- adsorbate-free Rh(111), Si atom (in C4H12N2Si; bonded to 2 N, and to 3 Rh of the surface) of reacted SiH2(NMe2)2 (split into C4H12N2Si (on Rh) and 2 × H (on Rh)), coverage 1.01 per nm²: RPBE ΔSCF on r2SCAN+rVV10 geometries (remark: not checked against measurements; other products may be lower) core-level Si 2p3/2 binding-energy shift (relative to Si bonded to 2 H and 2 N in gaseous SiH2(NMe2)2, after adding the adsorbate-free surface's work function) -1.31 eV
- H/Si(100)-(2×1) (1 ML, one H per dimer atom), Si atom (in SiH2; bonded to 2 H, and to 2 Si of the surface) of reacted SiH2 (inserted into a surface Si-Si bond), coverage 0.85 per nm²: PBEsol ΔSCF on r2SCAN+rVV10 geometries (remark: not checked against measurements; other products may be lower) Si 2p3/2 XPS peak shift in binding energy, referenced to Si with 2 bonded H neighbours in SiH2 vapour -3.93 eV
- bare AlN(10-10), Si atom (bonded to 2 H and 2 Cl) of intact adsorbed SiH2Cl2, coverage 1.08 per nm²: PBEsol ΔSCF on r2SCAN+rVV10 geometries (remark: not checked against measurements; at best metastable, as a reacted form is lower; less sure, as electrons probably drifted into a level that the hole pulls down) Si 2p3/2 XPS chemical shift vs. Si bonded to 2 H and 2 Cl in SiH2Cl2 vapor -0.54 eV
- surface of dried amorphous SiO2, with exposed Si atoms under strain and 1.4 free OH per square nanometre, Si atom (in HI2Si; bonded to H and 2 I, and to O of the surface) of reacted SiH2I2 (split into HI2Si (on O) and H (on Si)), coverage 0.69 per nm²: r2SCAN ΔSCF on r2SCAN+rVV10 geometries (remark: not checked against measurements; one small patch, and a learned potential made the glass; the surface is metastable, as it has a lower form; other products may be lower) Si 2p3/2 XPS chemical shift vs. Si bonded to 2 H and 2 I in SiH2I2 vapor -0.10 eV, initial-state component of the Si 2p3/2 chemical shift with respect to silicon bonded to 2 hydrogen and 2 iodine atoms in gaseous SiH2I2 0.52 eV, final-state term of ΔEB(Si 2p3/2) relative to Si coordinated to 2 H and 2 I in gaseous SiH2I2 -0.62 eV
- bare TiN(100), Si atom (bonded to 3 Cl, and to Ti of the surface) of intact adsorbed Si2Cl6, coverage 0.86 per nm²: PBEsol ΔSCF on r2SCAN+rVV10 geometries (remark: not checked against measurements; partly dissociated, with a bond stretched by over 18%) work-function-corrected Si 2p3/2 BE shift (adsorbate-free surface Φ added) relative to Si bonded to 3 Cl and Si in gas-phase Si2Cl6 -4.49 eV
- clean monoclinic ZrO2(-111) surface, Si atom (bonded to 3 C and Cl) of intact adsorbed SiMe3Cl, coverage 0.75 per nm²: r2SCAN ΔSCF on r2SCAN+rVV10 geometries (remark: not checked against measurements; at best metastable, as a reacted form is lower) ΔBE(Si 2p3/2) vs. Si bonded to 3 C and 1 Cl in Me3SiCl(g) -0.14 eV, initial-state part of the Si 2p3/2 shift (relative to Si bonded to 3 C and Cl in gaseous SiMe3Cl) 0.95 eV, final-state (screening) part of the Si 2p3/2 shift (relative to Si bonded to 3 C and Cl in gaseous SiMe3Cl) -1.09 eV
- adsorbate-free Ir(111), Si atom (in ClSi; bonded to Cl, and to 3 Ir of the surface) of reacted SiH3Cl (split into ClSi (on Ir) and 3 × H (on Ir)), coverage 0.98 per nm²: r2SCAN ΔSCF on r2SCAN+rVV10 geometries (remark: not checked against measurements; other products may be lower) Si 2p3/2 core-level shift (CLS) referenced to Si coordinated by 3 H and Cl in gas-phase SiH3Cl, aligned to the vacuum level by adding the adsorbate-free surface's work function -2.12 eV, initial-state part of the Si 2p3/2 shift (relative to Si bonded to 3 H and Cl in gaseous SiH3Cl, after adding the adsorbate-free surface's work function) 1.53 eV, final-state (screening) part of the Si 2p3/2 shift (relative to Si bonded to 3 H and Cl in gaseous SiH3Cl, after adding the adsorbate-free surface's work function) -3.65 eV
- bare C54-TiSi2(001), Si atom (bonded to N and 3 C) of intact adsorbed SiMe3(NMe2), coverage 0.64 per nm²: PBEsol ΔSCF on r2SCAN+rVV10 geometries (remark: not checked against measurements; the thin slab distorts; the surface is metastable, as it has a lower form; a bond of the surface opens; the hole is probably overscreened in this small cell) core-level Si 2p3/2 binding-energy shift (relative to Si bonded to N and 3 C in gaseous SiMe3(NMe2), after adding the adsorbate-free surface's work function) -0.40 eV
- (0001)-oriented β-Si3N4 with surface concentrations of 6.0 × 10¹⁴ NH2/cm² and 6.0 × 10¹⁴ NH/cm², Si atom (in Cl5Si2; bonded to 2 Cl and Si, and to N of the surface) of the adsorbed product of the step N-H* + Si2Cl6 → N-Si(SiCl3)Cl2* + HCl (SiCl3 = trichlorosilyl), coverage 0.67 per nm²: r2SCAN ΔSCF on r2SCAN+rVV10 geometries (remark: not checked against measurements; the product may have lower forms) Si 2p3/2 binding energy shift relative to Si bonded to 3 Cl and Si in gas-phase Si2Cl6 -2.58 eV, Si 2p3/2 chemical shift in the initial-state approximation, referenced to silicon bonded to 3 Cl and one Si in the free Si2Cl6 molecule -1.61 eV, ΔBE_final-state(Si 2p3/2) vs. Si bonded to 3 Cl and Si in Si2Cl6(g) -0.97 eV
- adsorbate-free Mo(110), Si atom (in SiH; bonded to H, and to 4 Mo of the surface) of reacted SiHCl3 (split into SiH (on Mo) and 3 × Cl (on Mo)), coverage 0.89 per nm²: r2SCAN ΔSCF on r2SCAN+rVV10 geometries (remark: not checked against measurements; other products may be lower) ΔBE(Si 2p3/2) vs. Si bonded to H and 3 Cl in SiHCl3(g) (adsorbate-free surface work function added) -6.24 eV, initial-state part of the Si 2p3/2 shift (relative to Si bonded to H and 3 Cl in gaseous SiHCl3, after adding the adsorbate-free surface's work function) -2.59 eV, final-state (screening) part of the Si 2p3/2 shift (relative to Si bonded to H and 3 Cl in gaseous SiHCl3, after adding the adsorbate-free surface's work function) -3.65 eV
- bare Ru(0001), Si atom (in C2H6NSi; bonded to N, and to 3 Ru of the surface) of reacted SiH3(NMe2) (split into C2H6NSi (on Ru) and 3 × H (on Ru)), coverage 0.99 per nm²: r2SCAN ΔSCF on r2SCAN+rVV10 geometries (remark: not checked against measurements; other products may be lower) core-level Si 2p3/2 binding-energy shift (relative to Si bonded to 3 H and N in gaseous SiH3(NMe2), after adding the adsorbate-free surface's work function) -2.12 eV, initial-state part of the Si 2p3/2 shift (relative to Si bonded to 3 H and N in gaseous SiH3(NMe2), after adding the adsorbate-free surface's work function) 1.37 eV, final-state (screening) part of the Si 2p3/2 shift (relative to Si bonded to 3 H and N in gaseous SiH3(NMe2), after adding the adsorbate-free surface's work function) -3.49 eV
- bare (110) face of RuAl, Si atom (in C3H9OSi; bonded to O and 3 C) of reacted SiMe3(OMe) (split into C3H9OSi (on Al and Ru) and CH3 (on Al and Ru)), coverage 1.00 per nm²: RPBE ΔSCF on r2SCAN+rVV10 geometries (remark: not checked against measurements; other products may be lower) core-level Si 2p3/2 binding-energy shift (relative to Si bonded to O and 3 C in gaseous SiMe3(OMe), after adding the adsorbate-free surface's work function) -0.62 eV